Simulation summary

| Formula | Case | Theory | Result |
|---|---|---|---|
| gaseous GaHI2 | name: hydridodiiodogallium | ωB97M-V//ωB97X-D3(BJ) | I 5p character of the orbital vacated on vertical ionization 98 %; rms radius of the orbital vacated by ionization without geometry relaxation 2.2 angstrom |
| gaseous SnMe2I2 | name: diiododimethyltin | ωB97M-V//ωB97X-D3(BJ) | I 5p character of the orbital vacated on vertical ionization 99 %; rms radius of the orbital vacated by ionization without geometry relaxation 2.6 angstrom |
| gaseous n-C3F7I | name: heptafluoro-1-iodopropane | ωB97M-V//ωB97X-D3(BJ) | I 5p character of the orbital vacated on vertical ionization 96 %; rms radius of the orbital vacated by ionization without geometry relaxation 1.5 angstrom |
| gaseous InH2I | name: dihydridoiodoindium | ωB97M-V//ωB97X-D3(BJ) | I 5p character of the orbital vacated on vertical ionization 91 %; H 1s character of the orbital vacated on vertical ionization 8 %; rms radius of the orbital vacated by ionization without geometry relaxation 1.7 angstrom |